First-principles data

the reaction Mo(CH2CHCH2)Cp(CO)2* → MoCp(CO)2* + CH2CHCH2* on Mo(110) precovered with 1.7 CH2CHCH2 per nm² (A = 1.75 nm²) was studied in harmonic transition-state theory on rev-vdW-DF2 (remark: this method missed its lab check on clean surfaces' barriers; an adsorbed state may be short-lived; may be too fast, as any rise to the separated fragments isn't counted), where its log10 k_fwd (s⁻¹) at 200 °C equals 11.3, its log10 k_fwd (s⁻¹) at 300 °C equals 11.7 and its log10 k_fwd (s⁻¹) at 400 °C equals 12.1.
Substitutional Ti on the Hf site in baddeleyite-type hafnium(IV) oxide (neutral defects, 1 × 10²⁰ cm⁻³, directionally averaged) was studied in r2SCAN + T-matrix and Boltzmann transport (remark: this method missed its lab check; the host's anharmonic force constants fit less well than usual), where its phonon thermal conductivity at 300 K with mean free paths limited to 20 nm by boundary scattering equals 5.09 W/m-K, its phonon thermal conductivity at 300 K with mean free paths limited to 100 nm by boundary scattering equals 7.86 W/m-K and its phonon thermal conductivity at 300 K with mean free paths limited to 1000 nm by boundary scattering equals 10.9 W/m-K.
B substituting for C at the (111) coherent twin boundary in cubic carbon (C) (Fd-3m, cubic) (net charge -1 e) was studied in PBEsol on r2SCAN geometries (remark: not checked against measurements), where its E_seg at the site nearest the fault plane, negative for binding equals -0.075 eV.
Within r2SCAN+rVV10//rev-vdW-DF2, Ti(CH3NCH2)(N(CH3)2)3 adsorbed on Si-terminated C49-TiSi2(021) (axes a < c < b) (remark: the same calculation in rev-vdW-DF2 missed its lab check) is found to have a formation energy referenced to solid Ti and gas-phase CH4, NH3 and H2 of 4.33 eV.